DFT results

Calculations on Ti3Ir2NiAl3 [P-62m] with optB88-vdW yield a mean density of states in a window of roughly ±0.4 eV centred on E_F of 0.481 states/eV per atom.

Calculations on the neutral point defect V(Si) (4-fold site) in Ca2Pt4GaSi3 [P-4m2] (calculated in a cell of 40 atoms) with N12 yield a mean density of states in a window of roughly ±0.4 eV centred on E_F of 0.509 states/eV per atom.

Calculations on the neutral point defect V(Sb) (site 2 of 4) in Bi2Sb4Se4Te5 [P1] (relative to the pure elements, supercell of 30 atoms) with N12 (remark: doubtful: it includes the strain energy of another functional's geometry) yield an E_f of 1.58 eV.

Calculations on a sheet of VSe2 [R3m] (1 layer) with r2SCAN+rVV10 yield an ionisation energy of 5.92 eV.